{"formula": "tetragonal WNbSrO6", "sg": "P4mm", "xc": "r²SCAN", "remark": "the magnetic order is undecided", "net moment [μB per atom]": 0.00}
{"formula": "monoclinic SnZrBaO5", "sg": "Cm", "xc": "r²SCAN", "volume [Å³ per atom]": 14.6}
{"formula": "TiNb2Fe2Ru2Ga", "sg": "P-4m2", "case": "double counting: fixed, bands: pbesol, kelvin: 600", "xc": "PBEsol+DMFT at 600 K with a fixed double counting, paramagnetic", "paramagnet's gap by DMFT [eV]": 0.0, "mass enhancement by DMFT": 1.52, "electronic heat capacity coefficient γ by DMFT, per formula unit [mJ/(mol K²)]": 17.8, "paramagnet's largest lasting local moment along one axis by DMFT [μB]": 0.48, "largest instantaneous local moment along one axis by DMFT [μB]": 1.79}
{"formula": "orthorhombic CrMo3C3", "sg": "Pmm2", "xc": "r²SCAN", "density [g/cm³]": 8.34, "energy above competing phases [meV/atom]": 51, "cohesive energy [eV/atom]": 6.26, "states at Fermi level [per eV per atom]": 0.24}
{"formula": "Nb5N4", "sg": "P31m", "xc": "r2SCAN+rVV10", "net moment [μB per atom]": 0.00}
{"formula": "MnFeSc2O6", "sg": "P31m", "xc": "r2SCAN+U", "shear modulus [GPa]": 80, "Young's modulus [GPa]": 210}
{"formula": "orthorhombic Ga2ScN3", "sg": "Pmn21", "xc": "r²SCAN", "energy of formation [eV per atom]": -1.09}
{"formula": "rhombohedral Al2CaO4", "sg": "R-3m", "lab value": "Al2CaO4 (P21/c): density 2.972 g/cm³ (298 K)", "xc": "r²SCAN", "density [g/cm³]": 3.34, "cohesive energy [eV/atom]": 6.08}
{"formula": "tetragonal SnAlCr2Ti4", "sg": "P-4m2", "xc": "PBEsol", "energy of formation [eV per atom]": -0.12}
{"formula": "AuGeSe3", "sg": "P4/nmm", "xc": "r2SCAN+rVV10", "density [g/cm³]": 8.04, "energy above competing phases [meV/atom]": 188, "cohesive energy [eV/atom]": 3.22, "states at Fermi level [per eV per atom]": 0.38}
{"formula": "gamma-MnSe", "lab value": "MnSe (Fm-3m): density 5.55 g/cm³ (288 K); MnSe (α, Fm-3m): cohesive energy 697.9 kJ/mol (0 K, mass spectrometry)", "xc": "r²SCAN", "density [g/cm³]": 4.44, "energy above competing phases [meV/atom]": -201, "cohesive energy [eV/atom]": 3.82}
{"formula": "cubic Mn4Si3", "sg": "I-43d", "xc": "r²SCAN", "volume [Å³ per atom]": 13.3}
{"formula": "1T-VS2", "case": "j: 0.77, double counting: fixed, kelvin: 600", "xc": "PBEsol+DMFT at 600 K with J = 0.77 eV and a fixed double counting, paramagnetic", "paramagnet's gap by DMFT [eV]": 0.0, "mass enhancement by DMFT": 1.60, "electronic heat capacity coefficient γ by DMFT, per formula unit [mJ/(mol K²)]": 11.2, "paramagnet's largest lasting local moment along one axis by DMFT [μB]": 0.60, "largest instantaneous local moment along one axis by DMFT [μB]": 1.92}
{"formula": "monoclinic Sn4SbSe7", "sg": "Cm", "xc": "rev-vdW-DF2", "density [g/cm³]": 5.85, "energy above competing phases [meV/atom]": 25, "states at Fermi level [per eV per atom]": 0.38}
{"formula": "Bi2O3", "sg": "C2/c", "xc": "DD-r2SCANH with spin-orbit coupling", "excess of the least direct gap over the band gap by DD-r2SCANH [eV]": 0.08}
{"formula": "tetragonal Fe2BaS4", "sg": "P4/nbm", "case": "(100) facet", "xc": "r²SCAN", "surface energy [J/m²]": 0.27}
{"formula": "SrLa2NiTe5", "sg": "Cm", "case": "compare: mixture", "xc": "BEEF-vdW against the same mixture relaxed again", "energy in BEEF-vdW above the mixture of its competing phases [meV per atom]": 114}
{"formula": "tetragonal VAlBO4", "sg": "P4122", "xc": "r2SCAN+U", "largest atomic moment [μB]": 1.93, "magnetisation [T]": 0.00, "lead of parallel spins over the best other order [meV per magnetic atom]": -510}
{"formula": "trigonal Zr2As2Te", "sg": "P-3m1", "xc": "r2SCAN+rVV10", "volume [Å³ per atom]": 23.4}
{"formula": "Ca2La2O5", "sg": "P-1", "xc": "the learned potential PET-MAD, at its own relaxed structure and not DFT's", "volume in a learned potential, at its own relaxed structure [Å³ per atom]": 15.51, "formation energy in a learned potential, at its own relaxed structures [eV per atom]": -3.428, "energy above rivals in a learned potential, at its own relaxed structures [meV per atom]": 51}
{"formula": "half-Heusler PtScSb", "xc": "r²SCAN", "energy of formation [eV per atom]": -1.31}
{"formula": "monoclinic TaRuO5", "sg": "Cc", "xc": "r2SCAN+rVV10", "density [g/cm³]": 7.66, "energy above competing phases [meV/atom]": 37, "cohesive energy [eV/atom]": 6.25}
{"formula": "monoclinic Mn2Be7O11", "sg": "P21", "xc": "HSE06", "Young's modulus in HSE06 [GPa]": 241, "shear modulus in HSE06 [GPa]": 99, "bulk modulus in HSE06 [GPa]": 140, "Young's modulus over density [GPa cm³/g]": 64.5}
{"formula": "monoclinic HfInSbS5", "sg": "C2/m", "xc": "r2SCAN+rVV10", "volume [Å³ per atom]": 23.6}
{"formula": "monoclinic TiZr2N2", "sg": "C2/m", "xc": "r²SCAN", "density [g/cm³]": 6.36, "energy above competing phases [meV/atom]": 9, "cohesive energy [eV/atom]": 6.77, "states at Fermi level [per eV per atom]": 0.35}
{"formula": "InSbO4", "sg": "Pbcn", "case": "no spin", "xc": "r²SCAN", "volume [Å³ per atom]": 12.1}
{"formula": "cubic Al5Ni6Zr2", "sg": "Pm-3", "xc": "revTPSS", "volume [Å³ per atom]": 13.3}
{"formula": "orthorhombic ZnSc2Ge3", "sg": "Amm2", "case": "no spin", "xc": "r²SCAN", "calculated band gap [eV]": 0.00}
{"formula": "triclinic V2Ni3O6", "sg": "P-1", "xc": "r2SCAN+U", "net moment [μB per atom]": 0.00}
{"formula": "YMnBO5", "sg": "C2/c", "xc": "r2SCAN+U", "calculated least direct gap [eV]": 2.32}
{"formula": "monoclinic Mn3MoAs3", "sg": "C2/m", "xc": "r2SCAN+rVV10", "remark": "the magnetic order is undecided", "net moment [μB per atom]": 0.05}
{"formula": "rhombohedral AlNi2BiO6", "sg": "R3", "xc": "r2SCAN+U+rVV10", "largest atomic moment [μB]": 1.70, "magnetisation [T]": 0.00, "lead of parallel spins over the best other order [meV per magnetic atom]": -2}